First-principles data

YPd₅P (1 1 2) (No. 123) | r²SCAN | surface energy γ: 1.33 J m-2
LiBi₉Si₆O₂₆ (10-11) (No. 143) | r²SCAN (remark: perhaps lowered by a distortion) | surface energy γ: 0.89 J m-2
Cu₂ZnIn₂S₅ (3 1 2) (No. 8) | r²SCAN | surface energy γ: 0.53 J m-2
SrMg₃Zn₁₂Te₁₆ (0 0 1) (No. 119) | r²SCAN | surface energy γ: 0.38 J m-2
Ga₃SiCN₃ (1 0 0) (No. 31) | r²SCAN | surface energy γ: 2.12 J m-2
ZrCrMn (Pm), (011) surface | r²SCAN | surface energy γ: 2.04 J m-2
SrMg₂As₂ (10-11) (No. 164) | r²SCAN | surface energy γ: 0.56 J m-2
Ca₂Al₂Sn₂O₉ (0 0 1) (No. 60) | r²SCAN | surface energy γ: 1.45 J m-2